rev-vdW-DF2 run on TiTeSe₂ (Pm), uniaxial strain ∥ [100]: +2.4% finished: cell volume per atom = 23.4 Å3/atom
MACE-MPA-0 (machine-learned potential) run on Y₂CoRu₂ (Immm) finished: heat of formation = -0.22 eV atom⁻¹
DFT (r2SCAN) run on Pd₃Co₂ (Cmmm), parallel spin alignment finished: cell volume per atom = 13.5 Å3/atom
hybrid DFT (HSE06) run on Ti₂PdRh₅ (I4/mmm) finished: electronic density of states near the Fermi level (within about 0.2 eV) = 0.509 states/eV per atom
r²SCAN+rVV10 run on TiSnPtS₆ (P3m1) finished: unit-cell edge length a = 3.547 Å, c lattice constant = 16.96 Å, calculated density = 4.979 g/cm³, avg. NN distance rNN = 2.461 Å, shortest S–neighbor distance in the first coordination shell = 2.388 Å, d_max from S to its first coordination shell = 2.541 Å
DFT-LDA run on Mo₂PtCo₅ (Amm2) finished: theoretical band gap Eg = 0.00 eV
hybrid DFT (HSE06) run on Cs₅AuO₂Te (P4/mmm), uniaxial strain ∥ [001]: +1.5% finished: theoretical lowest direct band-gap energy E_dir = 2.191 eV, median optical transition energy = 6.957 eV, strain energy per atom = 0.697 meV atom⁻¹, uniaxial stress σ (positive in tension) = 0.391 GPa
HISS run on ordered SrZr₀.₅Ti₀.₅O₃ (Fm3̄m) finished: electron effective mass = 0.60 m₀
HSEsol run on Hf₅Os₄Co (P4/mmm), (001) in-plane biaxial strain of -3% finished: theoretical band gap Eg = 0.00 eV
r²SCAN+D3(BJ)-ATM run on C₁₈H₁₀Cl₂O₂Se₂ (P1̄) finished: theoretical lowest direct band-gap energy E_dir = 1.316 eV
SevenNet-0 (machine-learned potential) run on TiRh₂Ga (Fm3̄m) finished: cell volume per atom = 14.5 Å3/atom
hybrid DFT (HSE06) run on AuSb (P2₁/m) finished: theoretical band gap Eg = 0.00 eV
WC run on Na₃LuCl₆ (R3̄) finished: cell volume per atom = 26.3 Å3/atom
DFT (PBEsol) run on Ga₄AlPN₆ (R3) finished: electron effective mass = 0.49 m₀
DFT (PBEsol) run on Hf₆N₆TeS₂ (P3̄1m) (remark: doubtful) finished: direction-averaged hole mass mh (harmonic mean) = 0.402 m₀
DFT (r2SCAN) run on C₁₄H₁₈Br₂At₂N₂ (P1̄), uniaxial strain ∥ [100]: +0.75% finished: cell volume per atom = 13.4 Å3/atom
SCAN run on ordered GeSe₀.₂₅Te₀.₇₅ (Cm), (001) in-plane biaxial strain of -1.2% finished: theoretical lowest direct band-gap energy E_dir = 0.682 eV
vdW-DF2 run on Mn₂IrCo₂CuAl₂ (P4̄m2), ordered P4̄m2 structure with 67% unlike-atom pairs finished: theoretical band gap Eg = 0.00 eV
DFT (PBEsol) run on KHfTe2 (R3m) finished: theoretical band gap Eg = 0.00 eV
hybrid DFT (HSE06) run on PdPt5 (C2/m) finished: theoretical band gap Eg = 0.00 eV
SOGGA run on Ga₅Al₂N₇ (Imm2), ordered Imm2 structure with 48% unlike-atom pairs (remark: doubtful: it includes the strain energy of another functional's geometry) finished: heat of formation = -0.85 eV atom⁻¹
rVV10 run on C₄H₆N₂O₂Ge (Pmmn) finished: cell volume per atom = 11.1 Å3/atom
SevenNet-l3i5 (machine-learned potential) run on K₃SiBr₇ (P4/mbm) finished: lowest Γ-point phonon frequency excluding acoustic modes (imaginary reported as negative) = -34.15 1/cm
hybrid DFT (HSE06) run on Rb₂CdGeO₄ (I4̄) finished: heat of formation = -1.63 eV atom⁻¹
DFT (PBEsol) run on Pb3SSeTe (P3m1) (remark: doubtful) finished: direction-averaged hole mass mh (harmonic mean) = 0.106 m₀
MS2 run on ThCr2Si2-type BaRh₂As₂ (I4/mmm), +2% strain along [001], no Poisson relaxation finished: electronic density of states near the Fermi level (within about 0.2 eV) = 0.582 states/eV per atom
N12 run on CdAc₂O₄ (I4/mmm) finished: cell volume per atom = 16.5 Å3/atom
HSE06+D3 run on LuInCl2Br4 (C2), on the lattice of YLuCl2Br4 finished: theoretical band gap Eg = 3.97 eV
TM run on Mn₂Rh₃Sb (P3̄m1) finished: electronic density of states near the Fermi level (within about 0.2 eV) = 0.461 states/eV per atom, spin polarization around the Fermi energy = 13.91 %, maximum local spin moment = 3.835 Bohr magnetons
DFT-LDA run on Pb₂CdO₂I₂ (C2/m) finished: heat of formation = -1.22 eV atom⁻¹
DFT (r2SCAN) run on PbO₂ (I4₁/amd), (100) in-plane biaxial strain of +2% finished: strain energy per atom = 7.591 meV atom⁻¹, average in-plane normal stress (+ tensile, − compressive) = 3.620 GPa
r²SCAN-L run on LaZnAl (P6₃mc), [112̄0]–[11̄00] shear strain: +3.38% (remark: doubtful: the average over energy may be far from the value at the Fermi level itself, and can even change the other way) finished: electronic density of states near the Fermi level (within about 0.2 eV) = 0.170 states/eV per atom